Calculated properties

AlTaO4 [P2/c], interstitial Cu / the study of a defect (r²SCAN, against HSE06's band edges, with one trapped carrier's self-interaction removed) / formation energy of the defect with the Fermi level at mid-gap, under growth conditions that favour it: 2.68 eV / formation energy of interstitial Cu at mid-gap, referenced to elemental Cu: 2.68 eV
Ba2NbO4 [I4/mmm, no. 139] / r2SCAN meta-GGA / K0: 122 GPa
BaLa2ZnSe5 [Pnma, no. 62] / r²SCAN+rVV10 / enthalpy of formation: -1.97 eV/atom
CuCrO4 [P2_1/m, no. 11] / HSE06 hybrid DFT / computed min. direct gap: 2.90 eV
Tl13Sb5O2 [P-1] / r2SCAN meta-GGA / mass density: 8.93 g/cm3 / decomposition energy ΔEd (compound minus competing phases): 17 meV/atom / cohesive energy: 2.54 eV/atom / total DOS at the Fermi energy: 0.06 per eV per atom
KMn15S15Cl [Cm, no. 8] / HSE06 hybrid DFT / computed band-gap energy: 3.56 eV
CaTa8O18F6 [Pmmm] / r2SCAN meta-GGA / computed band-gap energy: 2.72 eV
Ag8MnGa7O8SeS7 [P1, no. 1] / r2SCAN meta-GGA (remark: the magnetic order is undecided) / highest magnetic moment on any atom: 3.35 μ_B / saturation magnetization: 0.08 T / min(E_non-FM) − EFM: 0.0 meV per magnetic atom
Ta2VAu2C2(0001) surface [R-3m, no. 166] / r2SCAN meta-GGA / surface energy σ: 1.10 J/m^2
TiRu7O16 [Immm, no. 71], V_O^{0} defect / r2SCAN meta-GGA / net magnetic moment of the vacancy supercell relative to the pristine supercell: 1.1 μ_B
Dy15Mg2I16Cl31(201) surface [P1, no. 1] / r²SCAN+rVV10 / surface energy σ: 0.12 J/m^2
BaCaSi [P4/nmm, no. 129] / optB86b-vdW / V/N: 32.6 A^3/atom